DFT results

Q: What does DFT (LDA) give for Zn3SSe2(11-20) (space group P3m1, no. 156) (film 8.0 angstroms in thickness)?
A: The ionization energy is 6.15 eV.

Task: estimate the rev-vdW-DF2 result for a nanosheet of r-boron nitride (space group R3m, no. 160) (3-layer stack) (remark: doubtful).
Answer: ionization energy 6.05 eV